Calculated properties

compound; functional; ideal work of separation [J/m^2]; shortest interfacial contact distance [Å]; dipole-induced potential shift at the interface [eV]
LaP(100) covered by BaO2(001); r2SCAN+rVV10; 1.75; 1.62; -0.349